DFT results

orthorhombic W$_{2}$Ir$_{5}$Pt (Amm2) | DFT (r2SCAN) | N(E) within ~0.4 eV of E$_{F}$: 0.636 states/eV per atom
tetragonal Sr$_{2}$Au$_{3}$Zn$_{4}$Sn (P$\bar{4}$m2), neutral missing zinc atom (site 2 of 3), 30-atom cell | optPBE-vdW | N(E) within ~0.4 eV of E$_{F}$: 0.424 states/eV per atom
tetragonal LaYPd$_{5}$Ga$_{2}$ (P4/mmm) | optB88-vdW | N(E) within ~0.4 eV of E$_{F}$: 0.513 states/eV per atom
monoclinic Pd$_{5}$Au (C2/m) | HISS | N(E) within ~0.4 eV of E$_{F}$: 1.057 states/eV per atom
orthorhombic In$_{3}$BiS$_{2}$SeTe$_{3}$ (Imm2) | DFT (r2SCAN) | N(E) within ~0.4 eV of E$_{F}$: 0.372 states/eV per atom
tetragonal Nb$_{2}$Pd (P4/nmm) | DFT (PBEsol) | N(E) within ~0.4 eV of E$_{F}$: 0.825 states/eV per atom
body-centered cubic sodium, neutral monovacancy, 32-atom cell | DFT (PBEsol) (remark: doubtful) | N(E) within ~0.4 eV of E$_{F}$: 0.540 states/eV per atom
Pd2InF8 (C2/m) | DFT (PBEsol) | N(E) within ~0.4 eV of E$_{F}$: 0.239 states/eV per atom
Hf7Nb12Mo2W7C21 (P1), close pair | rev-vdW-DF2 | N(E) within ~0.4 eV of E$_{F}$: 0.318 states/eV per atom
orthorhombic HfZr$_{7}$S$_{4}$ (Cmc2$_{1}$), far pair | DFT (PBEsol) | N(E) within ~0.4 eV of E$_{F}$: 0.578 states/eV per atom | E(pair) − E(isolated defects): -0.001 eV
tetragonal TbFe2Si2 (I4/mmm), neutral missing terbium atom, 25-atom cell | DFT (r2SCAN) (remark: not the ground state; doubtful) | N(E) within ~0.4 eV of E$_{F}$: 0.781 states/eV per atom | spin polarisation in the vicinity of the Fermi level: -40.43 % | net μ$_{spin}$ per cell: 31.19 μB | largest on-site spin moment: 5.889 μB
tetragonal ditantalum silicide (Ta$_{2}$Si) (I4/mcm), cadmium incorporated on the silicon sublattice, 1 in 8 | DFT (r2SCAN) | N(E) within ~0.4 eV of E$_{F}$: 0.554 states/eV per atom
hexagonal thulium trihydride (TmH$_{3}$) (P6$_{3}$/mmc), titanium incorporated on the thulium sublattice, 1 in 6 | HISS | N(E) within ~0.4 eV of E$_{F}$: 0.083 states/eV per atom | spin polarisation in the vicinity of the Fermi level: 51.12 % | net μ$_{spin}$ per cell: 10.53 μB | largest on-site spin moment: 1.966 μB
orthorhombic Mg$_{3}$PdCu (Cmcm) | hybrid DFT (HSE06) | N(E) within ~0.4 eV of E$_{F}$: 0.278 states/eV per atom
tetragonal Hf$_{2}$TiRu (P4/mmm) | BEEF-vdW | N(E) within ~0.4 eV of E$_{F}$: 1.173 states/eV per atom
hexagonal WNi$_{7}$ (P$\bar{6}$m2), platinum incorporated on the nickel sublattice (site 2 of 3), 1 in 21 | DFT (r2SCAN) | N(E) within ~0.4 eV of E$_{F}$: 1.217 states/eV per atom
orthorhombic La$_{2}$Pd$_{4}$ZnAl$_{3}$ (C222) | DFT (PBEsol) | N(E) within ~0.4 eV of E$_{F}$: 0.701 states/eV per atom
rhombohedral In$_{3}$Se$_{4}$ (R$\bar{3}$m) | r2SCAN+rVV10+SOC | N(E) within ~0.4 eV of E$_{F}$: 0.173 states/eV per atom
AlB2 (P6/mmm), Cu substituting for Al, 1 in 8 | SCAN | N(E) within ~0.4 eV of E$_{F}$: 0.122 states/eV per atom
hexagonal dinickel germanide (Ni$_{2}$Ge) (P6$_{3}$/mmc), tantalum incorporated on the germanium sublattice, 25% Ta | WC | N(E) within ~0.4 eV of E$_{F}$: 0.656 states/eV per atom
cubic CaYAgCu (F$\bar{4}$3m), neutral antisite calcium on the yttrium sublattice, 32-atom cell | optB86b-vdW | N(E) within ~0.4 eV of E$_{F}$: 0.711 states/eV per atom
tetragonal Ba$_{3}$TaSn$_{2}$O$_{9}$ (P4/mmm), fluorine incorporated on the oxygen sublattice (site 4 of 4), 1 in 18 | rMS-RPBEl | N(E) within ~0.4 eV of E$_{F}$: 0.125 states/eV per atom
monoclinic HfTa$_{4}$VC$_{4}$ (P2/m), neutral carbon self-interstitial, 30-atom cell | DFT (LDA) | N(E) within ~0.4 eV of E$_{F}$: 0.386 states/eV per atom
triclinic Ir$_{3}$Pt$_{2}$Ni (P$\bar{1}$) | DFT (PBEsol) | N(E) within ~0.4 eV of E$_{F}$: 1.317 states/eV per atom
tetragonal SrAg$_{2}$GaGe (I4mm) | DFT (PBEsol) | N(E) within ~0.4 eV of E$_{F}$: 0.400 states/eV per atom
Hf3Rh2NiGa3 (P31m) | DFT (r2SCAN) | N(E) within ~0.4 eV of E$_{F}$: 0.462 states/eV per atom
trigonal Ti$_{10}$Sn$_{7}$ (P$\bar{3}$1m) | DFT (LDA) | N(E) within ~0.4 eV of E$_{F}$: 0.920 states/eV per atom
Pt2Te3 (C2/m), Li substituting for Pt (next to 3 Pt and 3 Te), 1 in 12 | DFT (r2SCAN) | N(E) within ~0.4 eV of E$_{F}$: 0.341 states/eV per atom
La6NO5 (C2/m) | hybrid DFT (HSE06) | N(E) within ~0.4 eV of E$_{F}$: 0.342 states/eV per atom
tetragonal MgCu$_{2}$SnTe$_{4}$ (P$\bar{4}$2m), cadmium incorporated on the copper sublattice, 12.5% Cd | DFT (r2SCAN) | N(E) within ~0.4 eV of E$_{F}$: 0.151 states/eV per atom
Fe10GaAl5 (C2) | r2SCAN+rVV10 (remark: doubtful: the cell's symmetry or starting geometry may have kept it from a lower structure) | N(E) within ~0.4 eV of E$_{F}$: 0.533 states/eV per atom | spin polarisation in the vicinity of the Fermi level: -49.33 % | largest on-site spin moment: 2.713 μB
hexagonal Zr$_{5}$Si$_{3}$N (P6$_{3}$/mcm), molybdenum incorporated on the zirconium sublattice (8-fold site), 1 in 20 | optB88-vdW | N(E) within ~0.4 eV of E$_{F}$: 0.408 states/eV per atom